evGW@r2SCAN run on Cd3ZnSe4 [P-43m] finished: calculated lowest direct bandgap = 1.834 eV